Computed values

Task: estimate the RPBE//rev-vdW-DF2 result for the reaction Ru(EtCp)2* → Ru(EtCp)* + (EtCp)* on Ru(0001) precovered with 0.6 (EtCp) per nm² (slab area 1.59 × 10⁻¹⁴ cm² per cell) (remark: the clean surface's value is doubtful; DFT didn't follow the whole path).
Answer: transition-state destabilization relative to the clean surface, both energies referenced to the gas (positive = less stable) 0.00 eV

Task: estimate the rev-vdW-DF2 result for dissociation of adsorbed HCl into Cl* and H* on Rh(111) at a Cl precoverage of 4.0 nm⁻² (slab area 1.01 × 10⁻¹⁴ cm² per cell) (remark: this method missed its lab check on clean surfaces' barriers; the saddle is mainly another motion than the bond's breaking; the clean surface's value is doubtful).
Answer: transition-state destabilization relative to the clean surface, both energies referenced to the gas (positive = less stable) 0.03 eV

Q: What does r2SCAN+rVV10//rev-vdW-DF2 give for the reaction HCOOH* → CHOH* + O* on Mo(110) precovered with 2.3 (Cp) per nm² (1.75 nm² cell) (remark: the same calculation in rev-vdW-DF2 missed its lab check on clean surfaces' barriers; the barrier may be too high, as the path starts above the reactants' lowest state; the clean surface's cell may differ in width)?
A: The transition-state destabilization relative to the clean surface, both energies referenced to the gas (positive = less stable) is 0.16 eV.

Q: What does r2SCAN+rVV10//rev-vdW-DF2 give for the breakdown of surface-bound Al(CH3)3 to adsorbed Al(CH3)2 and CH3 fragments on Al-terminated θ-CuAl2(001) already covered by 2.2 × 10¹⁴ acac ligands/cm² (1.83 nm² cell, acac: acetylacetonate) (remark: the same calculation in rev-vdW-DF2 missed its lab check on clean surfaces' barriers; the layer has a lower arrangement that the search missed; the layer rearranges into a higher form than its reference, and a lower one may exist; the barrier may be too low, as DFT didn't follow the whole path; getting through the layer probably has a higher barrier; it binds differently on the clean surface; the clean surface's cell may differ in width)?
A: The transition-state destabilization relative to the clean surface, both energies referenced to the gas (positive = less stable) is 1.36 eV.